Relaxed structures from a DFT study of interstitial N near the interface of amorphous HfO2 on amorphous In3GaZn2O8

They can include metastable forms and reference structures, such as a clean host or a free molecule. Learned potentials proposed many of the starting structures, and made any amorphous part.

A periodic cell (Ga10Hf40In30NO160Zn20, charge -3), relaxed in r2SCAN:
261
Lattice="11 0 0 0 11 0 0 0 26.6804" pbc="T T T"
O 3.688 5.738 0.239
In 1.696 9.179 0.241
O 4.904 0.04 0.544
O 3.505 8.316 0.7
Ga 0.716 3.853 0.759
In 9.608 1.638 0.874
O 10.597 5.34 0.916
O 0.785 2.008 1.082
O 0.426 7.691 1.092
Zn 5.172 1.909 1.152
N 6.231 5.544 1.319
Zn 6.923 7.399 1.388
O 7.497 9.531 1.439
O 8.875 7.209 1.522
In 9.718 9.253 1.79
In 4.815 9.47 1.959
O 0.815 10.068 1.972
O 7.04 4.536 2.105
In 4.199 6.159 2.163
In 1.905 0.86 2.325
Ga 0.863 6.266 2.295
Zn 7.275 0.173 2.412
O 1.536 4.423 2.403
In 8.95 5.258 2.397
O 9.3 0.288 2.47
O 3.637 2.097 2.526
O 6.47 1.95 2.67
O 9.507 3.164 2.685
O 5.4 7.698 2.978
O 2.365 7.012 3.084
O 3.193 10.319 3.114
Zn 6.019 3.651 3.537
Zn 3.064 3.626 3.559
O 5.869 10.485 3.639
O 10.636 5.945 3.69
In 1.726 8.904 3.706
Zn 4.481 0.807 3.827
Zn 8.177 2.253 3.777
O 4.582 4.868 3.883
O 10.393 8.999 3.888
O 0.766 1.504 4.113
In 0.12 3.713 4.066
O 8.043 5.751 4.317
In 10.204 0.076 4.474
In 5.863 6.651 4.805
In 9.365 7.394 4.792
O 8.234 0.629 4.927
O 1.941 3.749 5.186
O 7.115 3.126 5.298
O 7.386 8.04 5.267
O 3.652 1.438 5.414
In 6.754 9.927 5.447
O 9.836 3.72 5.699
Ga 8.142 4.662 5.832
O 1.964 9.008 5.795
O 4.016 6.927 5.912
In 1.667 1.639 6.153
In 2.727 5.321 6.346
O 6.355 5.358 6.402
O 10.95 0.211 6.467
O 4.835 9.783 6.494
O 9.999 8.116 6.627
Ga 3.503 8.494 6.693
In 7.728 1.546 6.788
Ga 4.329 0.528 6.863
Zn 5.508 3.625 6.953
Zn 0.47 9.316 6.972
O 7.583 10.505 7.271
O 5.681 1.68 7.382
O 8.836 5.469 7.42
O 1.041 5.679 7.471
O 3.816 4.194 7.647
In 10.586 4.131 7.717
O 2.785 0.54 7.834
Ga 9.148 7.223 7.939
O 0.872 2.441 7.972
O 9.075 2.405 8.066
Zn 6.542 6.055 8.18
In 10.4 0.687 8.513
O 3.029 8.189 8.507
O 7.543 7.674 8.757
O 6.396 4.097 8.857
O 0.597 9.849 8.89
Zn 1.398 6.779 9.021
In 7.09 9.818 9.137
O 10.384 7.097 9.306
Zn 5.487 1.411 9.405
Zn 2.169 2.169 9.377
In 2.708 10.101 9.431
O 4.956 10.498 9.612
In 4.402 4.514 9.66
O 7.322 1.196 9.802
In 8.062 3.344 9.787
O 10.04 4.325 9.825
O 5.367 6.461 9.759
O 9.142 10.092 9.755
O 4.055 2.498 9.946
O 2.701 5.726 10.21
Ga 10.558 8.863 10.277
O 10.481 1.318 10.487
In 3.764 7.48 10.595
O 2.321 0.625 10.747
Ga 9.777 5.992 10.805
O 1.273 7.943 10.771
In 6.998 7.148 11.048
O 1.678 3.103 11.191
O 7.989 5.333 11.192
O 6.605 9.175 11.16
In 8.647 0.609 11.295
O 9.146 7.74 11.358
In 10.641 3.128 11.635
O 3.485 9.248 11.582
Ga 5.116 10.215 11.579
Zn 0.781 0.44 11.835
O 8.535 2.749 11.81
In 3.567 2.014 11.976
O 4.056 4.16 12.097
In 2.05 4.941 12.08
O 10.836 9.754 12.087
O 10.869 5.33 12.186
O 5.426 0.966 12.271
O 5.25 6.883 12.465
In 1.367 8.392 12.802
Zn 8.071 4.296 12.909
O 10.784 1.527 13.135
In 9.132 8.841 13.134
O 8.087 10.734 13.06
Ga 4.99 5.228 13.227
O 2.24 6.529 13.464
O 2.578 1.035 13.566
O 5.176 9.905 13.66
O 6.391 4.195 13.763
O 1.181 3.932 13.929
O 10.68 7.614 13.947
Zn 5.804 8.084 13.943
O 7.662 7.702 14.003
Hf 6.338 0.465 14.209
Zn 3.358 10.415 14.343
O 9.241 4.678 14.394
Hf 0.055 5.687 14.385
Zn 9.739 0.725 14.666
Hf 1.135 2.069 14.673
O 2.243 8.815 14.703
O 4.304 5.35 14.974
O 5.174 1.979 15.056
O 8.041 0.458 15.401
Hf 3.089 6.996 15.388
O 0.433 10.952 15.354
Zn 8.275 6.74 15.51
O 4.857 8.013 15.645
O 10.376 2.429 15.654
Hf 5.794 3.935 15.729
O 1.491 5.861 15.946
O 2.424 2.43 16.198
O 5.798 10.802 16.151
O 7.463 2.842 16.329
O 6.929 5.489 16.336
O 9.993 6.014 16.256
O 3.061 10.787 16.285
Hf 9.236 3.92 16.385
Hf 1.325 9.765 16.644
Hf 4.304 1.261 16.825
O 7.604 7.976 16.995
Hf 5.769 8.967 17.173
Hf 7.745 0.954 17.314
O 4.645 3.436 17.307
O 2.476 7.872 17.292
O 10.765 8.332 17.348
O 0.061 4.1 17.583
O 9.437 10.71 17.628
Hf 0.588 6.461 17.69
Hf 1.94 3.329 17.891
O 8.57 4.662 18.17
O 5.893 1.304 18.287
O 9.165 2.078 18.27
Hf 7.039 6.043 18.311
Hf 8.991 8.835 18.291
O 5.269 7.41 18.388
O 1.239 10.683 18.447
O 4.454 9.924 18.484
O 7.183 10.056 18.492
O 3.308 1.91 18.645
O 2.137 5.172 18.703
O 0.832 2.129 19.094
Hf 10.426 0.565 19.229
O 5.933 4.849 19.313
Hf 3.548 8.163 19.33
Hf 5.187 3.034 19.425
Hf 9.976 3.667 19.427
O 10.601 5.851 19.473
O 8.304 7.207 19.452
O 1.399 7.696 19.67
O 9.955 9.502 19.948
Hf 5.849 10.724 20.017
Hf 2.444 0.68 20.061
O 6.761 2.438 20.48
Hf 1.45 5.748 20.601
O 3.549 6.601 20.614
O 4.447 1.035 20.695
O 9.774 1.923 20.709
O 8.605 4.484 20.678
O 2.66 9.695 20.659
O 5.034 9.065 20.857
O 0.59 0.159 20.983
O 0.398 3.979 21.012
O 4.207 3.691 21.084
Hf 9.205 6.316 21.133
Hf 0.653 9.058 21.13
O 7.278 10.642 21.369
O 2.224 1.922 21.688
O 0.027 6.954 21.825
Hf 7.427 3.454 22.005
Hf 0.251 2.111 22.127
O 7.92 7.554 22.061
Hf 4.308 5.511 22.197
O 6.31 5.12 22.408
O 2.168 5.568 22.45
Hf 4.069 2.137 22.636
Hf 3.874 9.092 22.57
Hf 8.139 9.47 22.63
O 1.913 8.535 22.743
O 10.153 9.336 22.696
O 8.75 5.308 23.022
O 4.097 0.02 23.078
O 4.881 7.346 23.101
O 6.109 2.276 23.199
O 8.824 2.543 23.254
O 3.962 4.028 23.552
O 0.555 0.634 23.717
Hf 1.244 6.833 23.738
O 0.324 3.187 23.827
Hf 7.124 6.532 23.811
O 7.249 8.582 24.242
O 8.576 10.831 24.207
Hf 9.608 4.158 24.531
Hf 7.453 1.63 24.642
O 3.17 1.852 24.581
Hf 10.497 10.149 24.606
O 10.879 5.825 24.845
O 2.814 6.372 24.758
O 3.781 9.136 24.75
O 6.096 0.099 24.902
O 5.602 5.801 25.049
Hf 4.064 0.085 25.237
O 0.548 8.393 25.174
Hf 1.094 1.789 25.404
O 7.798 3.516 25.355
O 8.378 6.194 25.442
Hf 3.729 4.248 25.523
Hf 4.347 7.371 25.677
Hf 7.299 9.816 26.029
O 10.65 0.411 26.107
O 1.949 3.628 26.097
O 2.235 0.082 26.197
O 10.33 3.092 26.161
O 9.278 9.022 26.162
O 5.11 3.098 26.348
Hf 10.017 7.026 26.3
Zn 6.58 4.594 26.373
O 5.997 8.304 26.517
O 7.856 0.904 26.586

A periodic cell (Ga10Hf40In30NO160Zn20, charge -1), relaxed in r2SCAN:
261
Lattice="11 0 0 0 11 0 0 0 26.6804" pbc="T T T"
In 1.703 9.224 0.23
O 4.325 5.746 0.344
O 4.788 0.245 0.647
Ga 0.863 4.069 0.739
O 3.42 8.228 0.769
O 10.511 5.374 0.918
In 9.665 1.839 0.96
Zn 4.978 2.062 1.119
O 0.425 7.752 1.105
O 7.401 9.66 1.404
O 7.032 5.266 1.452
Zn 6.932 7.367 1.473
O 8.893 7.344 1.662
In 9.583 9.406 1.791
In 1.924 0.935 1.918
O 0.596 2.586 1.905
In 4.85 9.57 1.929
O 0.684 10.208 1.885
O 1.94 5.047 1.992
Zn 7.175 0.473 2.094
In 3.656 6.527 2.129
In 8.901 5.238 2.354
Ga 0.728 6.446 2.408
O 9.198 0.411 2.484
O 3.524 2.212 2.484
O 6.411 2.307 2.526
Zn 5.943 4.156 2.527
O 9.158 3.18 2.792
O 5.384 7.654 2.761
O 3.108 10.425 2.964
Zn 3.001 3.843 3.333
O 2.094 7.327 3.331
O 4.594 5.055 3.504
O 5.796 10.749 3.507
O 10.516 5.899 3.681
In 1.519 9.251 3.689
Zn 4.245 0.881 3.826
O 10.258 9.097 3.892
Zn 7.735 2.398 3.966
In 10.992 3.383 3.998
O 7.883 5.626 4.245
O 0.658 1.297 4.29
In 9.93 0.133 4.507
In 9.234 7.377 4.644
In 5.763 6.614 4.671
O 1.835 3.965 4.829
O 7.283 8.112 4.885
O 8.003 0.698 4.975
In 6.629 9.971 5.284
O 3.486 1.36 5.487
O 7.039 3.1 5.683
O 9.784 3.67 5.658
O 3.833 6.934 5.688
O 1.831 9.321 5.758
Ga 8.079 4.652 5.859
In 1.526 1.152 6.227
In 2.601 5.294 6.229
O 4.734 9.727 6.312
O 6.304 5.522 6.366
O 10.636 0.035 6.525
O 9.893 7.917 6.543
Ga 3.339 8.495 6.517
Ga 4.249 0.427 6.89
Zn 5.484 3.602 6.861
In 7.614 1.433 6.973
Zn 0.295 9.171 6.966
O 7.423 10.356 7.202
O 5.55 1.587 7.422
O 3.815 4.249 7.504
O 8.793 5.306 7.471
O 1.003 5.539 7.486
In 10.57 3.98 7.668
O 2.726 0.305 7.896
O 0.841 2.255 7.924
Ga 9.133 7.048 7.933
O 9.068 2.326 8.095
Zn 6.355 6.064 8.175
O 2.839 8.099 8.258
In 10.308 0.579 8.562
O 6.323 4.083 8.809
O 7.529 7.557 8.752
O 0.487 9.756 8.857
Zn 1.463 6.733 8.974
In 7.011 9.674 9.089
Zn 2.126 1.935 9.348
O 10.4 7.023 9.284
Zn 5.402 1.309 9.423
In 2.631 9.799 9.511
In 4.304 4.462 9.555
O 4.957 10.377 9.598
O 7.271 1.199 9.708
O 9.041 10.025 9.729
In 8.009 3.358 9.753
O 10.043 4.237 9.803
O 5.265 6.433 9.826
O 3.974 2.443 9.888
O 2.642 5.645 10.234
Ga 10.501 8.796 10.249
O 10.424 1.196 10.521
O 2.306 0.451 10.736
O 1.332 8.012 10.701
Ga 9.797 5.904 10.777
In 7.006 7.062 11
In 3.751 7.194 11.105
O 1.645 2.956 11.19
O 8.001 5.256 11.168
O 6.639 9.093 11.168
In 8.52 0.558 11.25
O 9.16 7.657 11.335
In 10.598 3.027 11.596
O 3.536 9.153 11.603
Ga 5.142 10.127 11.568
Zn 0.759 0.382 11.848
O 8.486 2.687 11.77
In 3.553 1.918 11.932
O 4.051 4.072 12.091
In 2.024 4.785 12.107
O 10.803 9.688 12.07
O 5.427 0.89 12.231
O 10.865 5.24 12.178
O 5.39 6.762 12.539
In 1.347 8.347 12.78
Zn 8.05 4.212 12.905
O 8.071 10.696 13.048
In 9.133 8.794 13.104
O 10.81 1.499 13.156
O 2.58 6.585 13.183
Ga 4.979 5.101 13.264
O 2.603 0.99 13.567
O 5.21 9.852 13.674
O 6.395 4.095 13.796
O 10.714 7.505 13.875
O 1.22 3.917 13.955
Zn 5.87 8.043 13.983
O 7.723 7.693 14.065
Hf 6.359 0.423 14.224
Zn 3.382 10.368 14.337
O 9.205 4.584 14.41
Hf 10.978 5.588 14.381
Zn 9.775 0.704 14.684
Hf 1.177 2.022 14.696
O 2.248 8.77 14.661
O 4.313 5.295 15.001
O 5.2 1.932 15.089
Hf 3.132 6.991 15.346
O 8.074 0.437 15.406
O 0.478 10.927 15.377
Zn 8.295 6.713 15.565
O 10.426 2.413 15.669
O 4.898 7.971 15.667
Hf 5.817 3.899 15.774
O 1.488 5.902 15.829
O 2.458 2.378 16.226
O 5.845 10.764 16.174
O 10.004 5.954 16.254
O 3.11 10.727 16.286
O 7.483 2.808 16.38
Hf 9.259 3.863 16.435
O 6.953 5.454 16.371
Hf 1.369 9.73 16.676
Hf 4.342 1.209 16.852
O 7.648 7.944 17.04
Hf 5.814 8.935 17.195
Hf 7.795 0.924 17.333
O 4.648 3.404 17.337
O 2.492 7.829 17.258
O 10.799 8.293 17.38
O 0.15 4.113 17.588
Hf 0.659 6.423 17.664
O 9.484 10.692 17.668
Hf 2.036 3.324 17.913
O 8.633 4.656 18.214
O 5.953 1.279 18.323
O 9.245 2.09 18.25
Hf 7.089 6.028 18.34
Hf 9.042 8.812 18.339
O 5.315 7.392 18.425
O 4.491 9.9 18.511
O 7.223 10.024 18.502
O 1.289 10.665 18.471
O 3.371 1.878 18.674
O 2.204 5.193 18.714
O 0.906 2.136 19.113
Hf 10.492 0.573 19.234
O 5.97 4.827 19.306
Hf 10.061 3.688 19.439
Hf 3.635 8.145 19.405
Hf 5.252 3.01 19.459
O 10.689 5.877 19.497
O 8.351 7.194 19.489
O 1.512 7.721 19.726
O 9.991 9.492 20.013
Hf 5.894 10.691 20.026
Hf 2.511 0.673 20.088
O 6.842 2.5 20.519
Hf 1.532 5.785 20.644
O 4.532 1.037 20.725
O 9.848 1.946 20.709
O 8.735 4.504 20.738
O 3.642 6.581 20.695
O 2.738 9.717 20.728
O 5.095 9.026 20.901
O 0.65 0.182 20.994
O 0.514 3.991 21.02
O 4.303 3.696 21.148
Hf 9.282 6.356 21.168
Hf 0.723 9.074 21.177
O 7.372 10.709 21.311
O 2.319 1.912 21.717
O 0.096 6.978 21.87
Hf 7.482 3.544 22.029
Hf 0.339 2.152 22.084
O 8.034 7.634 22.086
Hf 4.385 5.464 22.263
O 6.4 5.268 22.351
O 2.241 5.63 22.534
Hf 3.912 9.125 22.617
Hf 8.272 9.566 22.567
Hf 4.173 2.102 22.674
O 1.969 8.528 22.768
O 10.274 9.419 22.777
O 8.802 5.382 23.093
O 4.29 10.995 23.121
O 6.196 2.394 23.268
O 8.889 2.644 23.289
O 4.879 7.408 23.323
O 3.956 3.987 23.605
O 0.62 0.68 23.704
O 0.437 3.259 23.802
Hf 1.36 6.869 23.838
Hf 7.16 6.677 23.852
O 7.279 8.776 24.121
O 8.633 10.943 24.238
Hf 9.71 4.223 24.539
O 3.231 1.75 24.565
Hf 7.522 1.743 24.716
Hf 10.532 10.255 24.673
O 3.547 9.184 24.818
O 5.664 5.644 24.913
O 10.933 5.908 24.908
O 6.13 0.279 25.02
O 2.83 6.279 25.014
O 0.591 8.486 25.204
Hf 4.13 0.058 25.325
Hf 1.185 1.896 25.26
O 8.071 3.525 25.536
O 8.396 6.259 25.482
Hf 3.899 4.335 25.578
Hf 4.483 7.403 25.629
Hf 7.382 9.874 25.963
O 10.812 0.592 26.166
O 10.628 3.141 26.191
O 9.362 9.13 26.209
O 5.34 3.177 26.32
O 2.211 3.484 26.291
Zn 6.764 4.733 26.303
N 6.436 7.838 26.326
Hf 10.03 7.095 26.362
O 5.548 9.067 26.444
O 2.296 0.281 26.471
O 7.968 0.973 26.669

A periodic cell (Ga10Hf40In30NO160Zn20, charge -1), relaxed in r2SCAN:
261
Lattice="11 0 0 0 11 0 0 0 26.6804" pbc="T T T"
In 1.736 9.245 0.223
O 4.437 5.848 0.328
O 4.918 0.379 0.738
Ga 0.855 4.087 0.706
O 3.455 8.265 0.787
O 10.478 5.375 0.872
In 9.691 1.864 0.968
O 0.511 7.71 1.066
Zn 4.858 2.206 1.151
O 7.308 9.645 1.337
O 7.073 5.298 1.395
Zn 6.932 7.411 1.365
O 8.927 7.394 1.625
In 9.5 9.477 1.789
Zn 7.056 0.561 1.875
O 0.588 2.616 1.889
O 1.956 5.074 1.942
In 4.889 9.606 1.884
O 0.65 10.192 1.877
In 1.883 0.935 1.968
In 3.673 6.572 2.111
In 8.909 5.255 2.339
Ga 0.758 6.45 2.419
O 9.13 0.442 2.475
O 3.462 2.237 2.527
O 6.375 2.378 2.521
Zn 5.975 4.234 2.505
O 5.439 7.667 2.702
O 9.154 3.198 2.797
O 3.101 10.426 2.951
Zn 2.998 3.896 3.336
O 2.108 7.334 3.345
O 4.596 5.098 3.477
O 5.802 10.783 3.492
O 10.515 5.921 3.659
In 1.508 9.257 3.679
Zn 4.243 0.883 3.816
Zn 7.699 2.372 3.935
O 10.232 9.115 3.879
In 10.98 3.396 3.997
O 7.888 5.649 4.228
O 0.651 1.301 4.263
In 9.911 0.148 4.493
In 9.226 7.397 4.639
In 5.769 6.645 4.652
O 1.815 4.017 4.812
O 7.28 8.137 4.888
O 8.003 0.72 4.988
In 6.623 10.004 5.261
O 3.468 1.365 5.477
O 7.035 3.113 5.673
O 9.786 3.69 5.658
O 3.837 6.955 5.677
O 1.821 9.336 5.748
Ga 8.076 4.661 5.842
In 1.516 1.141 6.218
In 2.596 5.323 6.228
O 6.304 5.542 6.345
O 4.728 9.744 6.301
O 10.63 0.044 6.513
O 9.894 7.919 6.539
Ga 3.336 8.514 6.507
Zn 5.483 3.621 6.841
Ga 4.241 0.441 6.88
In 7.603 1.451 6.974
Zn 0.289 9.179 6.962
O 7.407 10.372 7.196
O 5.537 1.605 7.415
O 3.816 4.268 7.489
O 8.785 5.311 7.464
O 1.001 5.548 7.491
In 10.566 3.988 7.666
O 2.722 0.309 7.893
O 0.836 2.257 7.915
Ga 9.13 7.051 7.928
O 9.065 2.335 8.095
Zn 6.351 6.072 8.159
O 2.829 8.109 8.246
In 10.3 0.587 8.556
O 7.525 7.562 8.746
O 6.32 4.095 8.798
O 0.478 9.764 8.853
Zn 1.458 6.742 8.977
In 7.003 9.677 9.078
Zn 2.119 1.938 9.342
O 10.392 7.029 9.283
Zn 5.393 1.316 9.413
In 4.3 4.469 9.541
In 2.627 9.803 9.506
O 4.951 10.384 9.596
O 7.262 1.216 9.706
O 9.031 10.032 9.726
In 8.002 3.369 9.751
O 10.039 4.244 9.802
O 5.26 6.44 9.816
O 3.967 2.452 9.884
O 2.639 5.649 10.234
Ga 10.493 8.802 10.246
O 10.417 1.196 10.52
O 2.3 0.454 10.734
O 1.325 8.017 10.698
Ga 9.794 5.909 10.779
In 7.001 7.065 10.989
In 3.751 7.196 11.105
In 8.508 0.564 11.244
O 1.638 2.959 11.186
O 7.996 5.26 11.169
O 6.632 9.095 11.162
O 9.154 7.662 11.335
In 10.592 3.028 11.594
O 3.532 9.155 11.6
Ga 5.137 10.13 11.562
Zn 0.753 0.384 11.847
O 8.483 2.693 11.769
In 3.547 1.921 11.929
O 4.043 4.071 12.098
In 2.018 4.786 12.106
O 10.799 9.687 12.072
O 5.42 0.89 12.233
O 10.859 5.241 12.182
O 5.388 6.756 12.535
In 1.338 8.342 12.781
Zn 8.049 4.215 12.908
O 8.065 10.701 13.045
In 9.129 8.797 13.104
O 10.806 1.5 13.158
O 2.577 6.585 13.185
Ga 4.976 5.098 13.266
O 2.597 0.993 13.567
O 5.204 9.851 13.675
O 6.391 4.089 13.796
O 10.707 7.5 13.881
O 1.216 3.917 13.957
Zn 5.865 8.041 13.975
O 7.72 7.7 14.07
Hf 6.355 0.418 14.224
Zn 3.374 10.369 14.333
O 9.192 4.592 14.422
Hf 10.971 5.581 14.389
Zn 9.769 0.71 14.684
Hf 1.171 2.023 14.701
O 2.24 8.769 14.663
O 4.315 5.292 15.006
O 5.198 1.928 15.09
Hf 3.126 6.985 15.345
O 8.071 0.425 15.41
O 0.472 10.932 15.387
Zn 8.3 6.705 15.556
O 10.417 2.425 15.667
O 4.894 7.963 15.66
Hf 5.816 3.888 15.774
O 1.484 5.895 15.835
O 2.449 2.372 16.235
O 5.839 10.761 16.177
O 10 5.945 16.273
O 3.107 10.727 16.285
O 7.479 2.795 16.389
O 6.978 5.429 16.37
Hf 9.25 3.862 16.458
Hf 1.369 9.724 16.674
Hf 4.343 1.205 16.855
O 7.642 7.927 17.038
Hf 5.806 8.925 17.188
Hf 7.796 0.915 17.337
O 4.643 3.39 17.334
O 2.49 7.821 17.257
O 10.798 8.287 17.387
O 0.151 4.107 17.606
Hf 0.665 6.418 17.676
O 9.484 10.682 17.673
Hf 2.041 3.321 17.924
O 9.255 2.082 18.248
O 5.958 1.271 18.338
O 8.624 4.634 18.256
Hf 7.084 6.021 18.331
Hf 9.036 8.802 18.334
O 5.312 7.385 18.425
O 4.478 9.886 18.507
O 7.215 10.005 18.482
O 1.294 10.647 18.477
O 3.381 1.871 18.684
O 2.205 5.193 18.725
O 0.919 2.121 19.116
Hf 10.5 0.564 19.23
O 5.94 4.827 19.272
Hf 3.64 8.127 19.416
Hf 5.255 3.005 19.467
Hf 10.069 3.675 19.456
O 10.691 5.872 19.513
O 8.357 7.176 19.477
O 1.512 7.714 19.728
O 9.97 9.481 20.03
Hf 5.885 10.662 20.014
Hf 2.529 0.657 20.09
O 6.859 2.564 20.528
O 4.552 1.016 20.74
O 9.87 1.929 20.702
Hf 1.526 5.781 20.666
O 3.627 6.561 20.719
O 2.748 9.704 20.741
O 8.804 4.497 20.82
O 5.103 9.002 20.897
O 0.66 0.169 20.991
O 0.553 3.968 21.019
O 4.299 3.676 21.164
Hf 9.284 6.373 21.165
Hf 0.722 9.068 21.178
O 7.415 10.764 21.227
O 2.349 1.869 21.735
O 0.085 6.971 21.879
O 8.051 7.688 22.033
Hf 0.366 2.125 22.077
Hf 7.463 3.587 22.052
O 6.374 5.329 22.241
Hf 4.354 5.41 22.269
Hf 8.309 9.632 22.493
O 2.22 5.644 22.576
Hf 3.904 9.119 22.627
Hf 4.192 2.044 22.727
O 1.952 8.504 22.756
O 10.302 9.427 22.788
O 8.94 2.651 23.25
O 8.719 5.434 23.207
O 4.368 10.948 23.152
O 6.219 2.439 23.291
O 4.917 7.428 23.32
O 3.909 3.946 23.623
O 0.624 0.687 23.709
Hf 7.049 6.779 23.716
O 0.53 3.254 23.782
Hf 1.353 6.901 23.876
O 7.179 8.905 23.956
O 8.652 10.982 24.207
Hf 9.799 4.152 24.465
O 3.261 1.665 24.58
Hf 7.569 1.77 24.731
Hf 10.518 10.278 24.687
O 5.636 5.617 24.824
O 3.45 9.137 24.781
O 10.794 5.974 24.89
O 6.166 0.372 25.021
O 2.849 6.355 25.053
O 0.567 8.496 25.231
Hf 1.276 1.862 25.261
Hf 4.223 10.938 25.416
O 8.114 3.622 25.483
Hf 3.888 4.425 25.567
O 8.094 6.701 25.573
Hf 4.61 7.461 25.627
Hf 7.306 9.805 25.877
O 10.655 3.128 26.147
N 6.939 7.579 26.052
O 10.89 0.584 26.188
O 9.35 9.193 26.218
O 5.305 3.261 26.345
O 2.223 3.516 26.27
Zn 6.726 4.722 26.263
O 5.386 9.268 26.26
Hf 10.075 7.18 26.411
O 2.386 0.278 26.544
O 7.995 1.058 26.673
